{"compound": "Sn₃SeS₂O₃", "system": "ultrathin sheet", "method": "HSE03", "remark": "doubtful", "ionization energy [eV]": 6.82}